PBEsol run on tetragonal Au₂SmGe₂ (I4/mmm, #139) finished: enthalpy of formation = -0.57 eV per atom